Calculated properties

At the SevenNet-0 (machine-learned potential) level, Ti2CAs (No. 166) (remark: doubtful: it relaxed to a cell whose proportions differ from the given one's by over 8%) shows a G_VRH of 67.09 GPa, an isotropic Young's modulus in the Voigt–Reuss–Hill (VRH) scheme of 175.4 GPa, an energy relative to the P63/mmc phase of 10.15 meV/atom, an isotropic Poisson ratio (VRH) of 0.307, a polycrystalline P-wave velocity of 6.555 km s⁻¹ and a transverse acoustic velocity vT in polycrystalline form of 3.458 km s⁻¹.
According to PET-MAD-S 1.6 (machine-learned potential), Ag4In (C2/m) (remark: doubtful) has a G_VRH of 22.23 GPa, an isotropic Young's modulus in the Voigt–Reuss–Hill (VRH) scheme of 60.87 GPa, an isotropic Poisson ratio (VRH) of 0.369, a polycrystalline P-wave velocity of 3.278 km s⁻¹, a transverse acoustic velocity vT in polycrystalline form of 1.494 km s⁻¹ and a Debye temperature from elastic wave velocities of 190.6 K.
At the PET-OMat-S (machine-learned potential) level, V2Os3 (No. 139) shows a G_VRH of 110.7 GPa, an isotropic Young's modulus in the Voigt–Reuss–Hill (VRH) scheme of 293.2 GPa, an elastic constant C11 of 414.8 GPa, an elastic constant C12 of 206.6 GPa, an elastic constant C13 of 219.1 GPa and an elastic constant C33 of 386.2 GPa.
According to DFT-PBEsol, Cd3Sn (No. 221) has a G_VRH of 7.77 GPa, an isotropic Young's modulus in the Voigt–Reuss–Hill (VRH) scheme of 22.27 GPa, an elastic constant C11 of 73.34 GPa, an elastic constant C12 of 46.83 GPa, an elastic constant C44 of 5.35 GPa and an isotropically averaged Drude plasma energy of 9.453 eV.
According to DFT-PBEsol, IrSbAs (No. 14) has a G_VRH of 92.34 GPa, an isotropic Young's modulus in the Voigt–Reuss–Hill (VRH) scheme of 230.6 GPa, an isotropic Poisson ratio (VRH) of 0.249, a polycrystalline P-wave velocity of 5.019 km s⁻¹ and a transverse acoustic velocity vT in polycrystalline form of 2.903 km s⁻¹.
At the PET-OMat-S (machine-learned potential) level, V3Pt5 (Amm2) shows a G_VRH of 102.0 GPa, an isotropic Young's modulus in the Voigt–Reuss–Hill (VRH) scheme of 265.6 GPa, an isotropic Poisson ratio (VRH) of 0.302, a polycrystalline P-wave velocity of 4.738 km s⁻¹, a transverse acoustic velocity vT in polycrystalline form of 2.523 km s⁻¹ and a Debye temperature from elastic wave velocities of 343.2 K.
At the PET-MAD-S 1.6 (machine-learned potential) level, Ti3TaAl2N2 (No. 156) shows a G_VRH of 115.7 GPa, an isotropic Young's modulus in the Voigt–Reuss–Hill (VRH) scheme of 275.4 GPa, an elastic constant C11 of 282.1 GPa, an elastic constant C12 of 56.73 GPa, an elastic constant C13 of 93.74 GPa and an elastic constant C33 of 282.9 GPa.
According to PET-MAD-S 1.6 (machine-learned potential), Ba2CaSb2 (No. 164) has a G_VRH of 13.34 GPa, an isotropic Young's modulus in the Voigt–Reuss–Hill (VRH) scheme of 34.73 GPa, an elastic constant C11 of 50.15 GPa, an elastic constant C12 of 26.86 GPa, an elastic constant C13 of 16.48 GPa and an elastic constant C33 of 44.84 GPa.
According to PET-MAD-S 1.6 (machine-learned potential), Pb3ZnS3Te (No. 160) has a G_VRH of 11.27 GPa, an isotropic Young's modulus in the Voigt–Reuss–Hill (VRH) scheme of 29.97 GPa, an elastic constant C11 of 64.42 GPa, an elastic constant C12 of 41.68 GPa, an elastic constant C13 of 17.52 GPa and an elastic constant C33 of 25.85 GPa.
According to SevenNet-l3i5 (machine-learned potential), Y2InO (No. 166) has a G_VRH of 25.53 GPa, an isotropic Young's modulus in the Voigt–Reuss–Hill (VRH) scheme of 70.57 GPa, an elastic constant C11 of 115.4 GPa, an elastic constant C12 of 74.07 GPa, an elastic constant C13 of 88.93 GPa and an elastic constant C33 of 206.5 GPa.
At the DFT-PBEsol level, Sr2OsO6 (No. 147) shows a G_VRH of 36.42 GPa, an isotropic Young's modulus in the Voigt–Reuss–Hill (VRH) scheme of 96.47 GPa, an elastic constant C11 of 167.4 GPa, an elastic constant C12 of 58.95 GPa, an elastic constant C13 of 53.78 GPa and an elastic constant C33 of 156.8 GPa.
At the DFT-PBEsol level, rock-salt calcium selenide (No. 225) shows a G_VRH of 34.83 GPa, an isotropic Young's modulus in the Voigt–Reuss–Hill (VRH) scheme of 85.48 GPa, an elastic constant C11 of 118.7 GPa, an elastic constant C12 of 18.96 GPa, an elastic constant C44 of 27.31 GPa and a Γ-point frequency of the computational cell's topmost phonon branch of 198.4 cm^-1.